monoclinic LiCo₂Mn₃O₈ (Cm) by r2SCAN meta-GGA => calculated smallest direct band-gap energy Eg,dir 0.79 eV